First-principles data

With ωB97M-V//ωB97X-D3(BJ), we obtain for gaseous Se(tBu)2 (name: bis(tert-butyl)selenium) (remark: not checked against measurements; the ion is at best metastable) an AEA to a weakly bound anionic complex of fragments of -0.21 eV. With r2SCAN-D4//ωB97X-D3(BJ), we obtain for gaseous MoCl4(NCMe)2 (name: bis(acetonitrile)tetrachloromolybdenum) (remark: not checked against measurements; the ion may have a lower form) an AEA of 2.36 eV. Calculations on gaseous VO (name: vanadium monoxide) with ωB97M-V//ωB97X-D3(BJ) yield an AEA of 1.14 eV. Calculations on gaseous MgCp(OtBu) (name: (tert-butoxo)(cyclopentadienyl)magnesium) with PBE0-D3(BJ)//ωB97X-D3(BJ) (remark: not checked against measurements; the ion is at best metastable) yield an AEA of 0.14 eV and an anion VDE of 0.90 eV. With ωB97M-V//ωB97X-D3(BJ), we obtain for gaseous LaCl2(PMe3) (name: dichloro(trimethylphosphine)lanthanum) (remark: not checked against measurements; a ground state's spin is unsure) an AEA of 0.62 eV. With ωB97M-V//ωB97X-D3(BJ), we obtain for gaseous Nb(O)H(OiPr) (name: hydrido(isopropoxo)oxoniobium) (remark: not checked against measurements; a ground state's spin is unsure) an AEA of 1.17 eV. With B2GP-PLYP-D3(BJ)//ωB97X-D3(BJ), we obtain for gaseous ZrF4(AsH3) (name: (arsine)tetrafluorozirconium) (remark: not checked against measurements) an AEA to a weakly bound anionic complex of fragments of 0.34 eV and a vertical detachment energy of the anion (weakly bound fragments) of 2.02 eV. Calculations on gaseous MnCp(C2Me2) (name: (2-butyne)(cyclopentadienyl)manganese) with ωB97M-V//ωB97X-D3(BJ) (remark: not checked against measurements; a ground state's spin is unsure) yield an AEA of 0.08 eV.